At the PBEsol ΔSCF on r2SCAN+rVV10 geometries level, an Al atom (bonded to O and 2 C) of intact adsorbed AlMe2(OiPr) on clean Al(111) surface (at a coverage of 0.91/nm²) (remark: its lab check passed, but had no case like this) shows a core-level Al 2p3/2 binding energy (from the Fermi level, calibrated to one measured line) of 72.92 eV and a core-level Al 2p3/2 binding-energy shift (relative to the substrate's own line) of 0.28 eV.

At the HSE06 ΔSCF on r2SCAN+rVV10 geometries level, a surface Al atom (bonded to 3 O, and to Cl of the adsorbate; 0.5 Å above the adsorbate-free surface's top heavy atom) beside the adsorbed product of the step BCl3 → BCl2* + Cl* on clean (0001) face of Al₂O₃ in the alpha phase (at a coverage of 0.73/nm²) (remark: its lab check passed, but had no case like this; its calibration, in a metal, may not carry over; the product may have lower forms) shows a core-level Al 2p3/2 binding energy (from the vacuum level of the adsorbate-free surface, calibrated to one measured line) of 78.01 eV.

According to RPBE ΔSCF on r2SCAN+rVV10 geometries, an Al atom (bonded to 3 N, and to 3 Mo of the surface) of intact adsorbed Al(NMe2)3 on clean Mo(110) surface (at a coverage of 0.89/nm²) (remark: its lab check passed, but had no case like this; its calibration, in a metal, may not carry over) has a core-level Al 2p3/2 binding energy (from the Fermi level, calibrated to one measured line) of 73.42 eV.

According to r2SCAN ΔSCF on r2SCAN+rVV10 geometries, a surface Al atom (bonded to 4 N, and to W of the adsorbate; 1.1 Å below the adsorbate-free surface's top heavy atom) beside reacted W(NtBu)2(NMe2)2 (split into C10H24N3W (on Al and N) and C2H6N (on Al)) on bare AlN(10-10) (coverage 0.59 per nm²) (remark: its lab check passed, but had no case like this; its calibration, in a metal, may not carry over; other products may be lower) has a core-level Al 2p3/2 binding energy (from the vacuum level of the adsorbate-free surface, calibrated to one measured line) of 77.68 eV.

At the PBEsol ΔSCF on r2SCAN+rVV10 geometries level, an Al atom (in C2H6Al; bonded to 2 C, and to 2 As of the surface) of the adsorbed product of the step AlMe3 → AlMe2* + Me* on clean GaAs(110) (at a coverage of 0.74/nm²) (remark: its lab check passed, but had no case like this; its calibration, in a metal, may not carry over; the product may have lower forms) shows a core-level Al 2p3/2 binding energy (from the vacuum level of the adsorbate-free surface, calibrated to one measured line) of 77.90 eV.